Compound & Case & Functional & Remark & Result \\
\hline
amorphous SiO₂ (4.1 OH/nm²) & etch step (*O)2SiF(OH) + HF(g) + HF(g) → (*O)SiF2(OH) + *OH + HF(g) (HF breaking the Si-O back bond, with a second HF as the proton's relay), initial first coordination shell of one Si: F at 1.59 Å and O at 1.59, 1.61, 1.63 Å, in-plane cell area 1.45 nm² & HSE06-D3(BJ)//r2SCAN+rVV10 & r2SCAN+rVV10 missed its lab check on barriers; one patch of a glass that a learned potential made; one site of one small amorphous model; the reference surface relaxed to a lower form; the surface is metastable, as it has a lower form & energy barrier from the adsorbed state 0.98 eV; transition-state energy vs. reactants at infinite separation -0.08 eV; E_TS − E_products(ads) 0.78 eV \\
amorphous Si3N4 with 4.3 NH2 and 4.3 NH per nm² & reaction Ru(cymene)(chd) → Ru(cymene)* + chd (Ru(cymene)(chd) = (1,3-cyclohexadiene)(p-cymene)ruthenium), 1.16 nm² cell & r2SCAN+rVV10 & this method missed its lab check on barriers; a lower path may exist; its edge-sharing tetrahedra may be unusually reactive; one patch of a glass that a learned potential made; the slab has a lower form & reaction barrier from the adsorbed state 3.04 eV; E_TS − E(separated reactants) 2.01 eV \\
hydroxylated m-ZrO₂(1̄11) with 4.5 bridging OH/nm² & reaction Mo(NMe2)4 → Mo(NMe2)3* + NMe2* (with further changes of bonds; Mo(NMe2)4 = tetrakis(dimethylamido)molybdenum), 1.33 nm² of surface per supercell & r2SCAN+rVV10 & this method missed its lab check on barriers; a lower path may exist; includes a rearrangement of the surface; its electronic state is in doubt & reaction barrier from the adsorbed state 1.49 eV \\
TiN(100) (clean surface) & reaction benzaldehyde → C7H5O* + H* (by C-H scission, with the H going to the surface's N), 1.16 nm² of surface per supercell & rev-vdW-DF2//r2SCAN+rVV10 & r2SCAN+rVV10 missed its lab check on barriers & reaction barrier from the adsorbed state 1.93 eV; E_TS − E(separated reactants) 0.06 eV \\
H-terminated Si(111) (one H per surface Si atom) & etch step (*Si)GeH(OH)2 → *Si(OH) + GeH(OH)(g) (GeH(OH) leaving), simulation box with 1.15 nm² in-plane area & r2SCAN+rVV10 & this method missed its lab check on barriers & activation energy E_a 1.15 eV; overall energy barrier (largest increase from any state to a subsequent one, including desorption) 1.19 eV \\
OH-terminated amorphous Al₂O₃ (7.2 OH nm⁻²) & reaction FC6H4NH2 → C6H5FN* + H* (by N-H scission), 1.11 nm² of surface per supercell & ωB97M-V//r2SCAN+rVV10 & r2SCAN+rVV10 missed its lab check on barriers; one patch of a glass that a learned potential made; the slab has a lower form & reaction barrier from the adsorbed state 1.37 eV; E_TS − E(separated reactants) -0.17 eV \\
H-covered Ge(110) & reaction SiH2(g) + H* → SiH3* (insertion in a surface bond) at a surface Ge atom, 1.36 nm² cell & r2SCAN+rVV10 & not checked against measurements; no saddle was found & activation energy relative to the initial point of the path 0.00 eV \\
otherwise H-covered Si(110) & reaction SiH2CH3* + H* → SiH2* + CH4(g) (elimination from an adsorbed fragment; the group's CH3 leaves with the other site's H) at two bonded surface atoms (Ge-SiH2CH3 and Ge-H), 1.25 nm² cell & HSE06-D3(BJ)//r2SCAN+rVV10 with a ωB97M-V cluster correction & not checked against measurements & activation barrier (from the start of the path) 2.81 eV \\
GaN (0001) (otherwise H-covered, in-plane strain: +1.5%) & reaction CH3* + H* → CH4(g) (recombinative desorption) at two neighbouring top atoms (Ga-CH3 and Ga-H), H adatoms at 0.75 per surface atom, 1.08 nm² cell & HSE06-D3(BJ)//r2SCAN+rVV10 & r2SCAN+rVV10 missed its lab check on barriers & energy barrier 2.63 eV; barrier for the back reaction of the adsorbed products 0.65 eV \\
bare (0001) face of cobalt & reaction SiMe2(NMe2)2 → SiMe2(NMe2)* + NMe2* (SiMe2(NMe2)2 = bis(dimethylamino)dimethylsilane), 0.84 nm² of surface per supercell & r2SCAN+rVV10 & this method missed its lab check on barriers; crowded by its periodic images & reaction barrier from the adsorbed state 0.87 eV; E_TS − E(separated reactants) -0.56 eV \\
Re(0001) with 3.8×10¹⁴ cm⁻² F adsorbed on the terrace & etch step *ReO3 + *F → ReO3F(g) (the Re is an adatom, and takes F from the terrace), periodic surface cell, 1.05 nm² in area & RPBE//r2SCAN+rVV10 & not checked against measurements; a higher saddle may lie on the way; the products lie above the transition state; the saddle covers only part of the step & reaction barrier 0.49 eV; overall barrier including desorption (largest rise from any state to a later one) 1.55 eV \\
bare (110) face of molybdenum & reaction PhNMe2 → C8H10N* + H* (by C-H scission; PhNMe2 = N,N-dimethylaniline), 1.12 nm² of surface per supercell & optB88-vdW//r2SCAN+rVV10 & r2SCAN+rVV10 missed its lab check on barriers & reaction barrier from the adsorbed state 1.00 eV; E_TS − E(separated reactants) -2.04 eV \\
hydroxylated anatase TiO₂(001) with 4.7×10¹⁴ cm⁻² terminal OH groups & reaction O-H* + TiCl4 → O-TiCl3* + HCl (first ligand exchange), slab model with a 1.28 nm² lateral cell & HSE06-D3(BJ)//r2SCAN+rVV10 & r2SCAN+rVV10 missed its lab check on barriers; a more strongly bound state lies off this path; other bonds change too & energy barrier measured from the adsorbed state 0.23 eV; overall energy barrier including desorption (largest rise from any state to a later one) 0.65 eV \\
4H-SiC(0001), with one OH on each top Si atom & reaction O-H* + SiMe3(NMe2) → O-SiMe3* + HNMe2 (first ligand exchange), slab model with a 0.98 nm² lateral cell & ωB97M-V//r2SCAN+rVV10 with a CCSD(T) cluster correction & r2SCAN+rVV10 missed its lab check on barriers; on the hexagonally stacked one of this polytype's two terraces & energy barrier measured from the adsorbed state 1.69 eV; saddle-point energy relative to the separated reactants 1.03 eV; barrier for the back reaction of the adsorbed products 2.18 eV; overall energy barrier including desorption (largest rise from any state to a later one) 1.69 eV \\